Calculated properties

We ran r²SCAN on Sr6GeO8 (Fm-3m) and found that its average atomic basin volume of strontium from Bader analysis is 17.5 Å^3, its average atomic basin volume of germanium from Bader analysis is 7.1 Å^3 and its average atomic basin volume of oxygen from Bader analysis is 16.9 Å^3.
We ran r²SCAN+rVV10 on CdF₂·2H₂O (C2/m) and found that its average atomic basin volume of cadmium from Bader analysis is 14.2 Å^3, its average atomic basin volume of oxygen from Bader analysis is 17.7 Å^3, its average atomic basin volume of hydrogen from Bader analysis is 1.6 Å^3 and its average atomic basin volume of fluorine from Bader analysis is 14.9 Å^3.
We ran r²SCAN on LaAu₂InGa (P4/nmm) and found that its average atomic basin volume of lanthanum from Bader analysis is 23.8 Å^3, its average atomic basin volume of gold from Bader analysis is 26.3 Å^3, its average atomic basin volume of indium from Bader analysis is 20.4 Å^3 and its average atomic basin volume of gallium from Bader analysis is 16.2 Å^3.
We ran r²SCAN+rVV10 on Pa2N3Cl (C2/m) and found that its average atomic basin volume of protactinium from Bader analysis is 17.1 Å^3, its average atomic basin volume of nitrogen from Bader analysis is 13.8 Å^3 and its average atomic basin volume of chlorine from Bader analysis is 28.1 Å^3.
When LiTa₂Ru₃ (P4/mmm) is calculated with r²SCAN, the average atomic basin volume of lithium from Bader analysis is 2.9 Å^3, the average atomic basin volume of tantalum from Bader analysis is 13.1 Å^3 and the average atomic basin volume of ruthenium from Bader analysis is 19.7 Å^3.
We ran r²SCAN+U on ZnNiFe4O8 (R3m) and found that its average atomic basin volume of zinc from Bader analysis is 10.5 Å^3, its average atomic basin volume of nickel from Bader analysis is 8.5 Å^3, its average atomic basin volume of iron from Bader analysis is 8.0 Å^3 and its average atomic basin volume of oxygen from Bader analysis is 12.2 Å^3.
When neodymium pyrosilicate (P2₁/c) is calculated with r²SCAN, the average atomic basin volume of neodymium from Bader analysis is 16.1 Å^3, the average atomic basin volume of silicon from Bader analysis is 2.8 Å^3 and the average atomic basin volume of oxygen from Bader analysis is 14.1 Å^3.
We ran r²SCAN+U on MnTaWO₆ (P4₂nm) and found that its average atomic basin volume of manganese from Bader analysis is 9.6 Å^3, its average atomic basin volume of tantalum from Bader analysis is 9.1 Å^3, its average atomic basin volume of tungsten from Bader analysis is 9.8 Å^3 and its average atomic basin volume of oxygen from Bader analysis is 12.7 Å^3.
When CaRuAl₄ (Pmma) is calculated with r²SCAN, the average atomic basin volume of calcium from Bader analysis is 14.2 Å^3, the average atomic basin volume of ruthenium from Bader analysis is 38.8 Å^3 and the average atomic basin volume of aluminum from Bader analysis is 14.7 Å^3.
When Er2O2(CN2) (P-3m1) is calculated with r²SCAN, the average atomic basin volume of erbium from Bader analysis is 13.0 Å^3, the average atomic basin volume of carbon from Bader analysis is 7.3 Å^3, the average atomic basin volume of oxygen from Bader analysis is 13.0 Å^3 and the average atomic basin volume of nitrogen from Bader analysis is 17.3 Å^3.
We ran r²SCAN on Mg3RuAg2In3 (P-62m) and found that its average atomic basin volume of magnesium from Bader analysis is 6.8 Å^3, its average atomic basin volume of ruthenium from Bader analysis is 24.2 Å^3, its average atomic basin volume of silver from Bader analysis is 28.8 Å^3 and its average atomic basin volume of indium from Bader analysis is 24.4 Å^3.
When Ca₂ScNi₇P₃ (I-4m2) is calculated with r²SCAN, the average atomic basin volume of calcium from Bader analysis is 11.9 Å^3, the average atomic basin volume of scandium from Bader analysis is 9.6 Å^3, the average atomic basin volume of nickel from Bader analysis is 13.9 Å^3 and the average atomic basin volume of phosphorus from Bader analysis is 17.7 Å^3.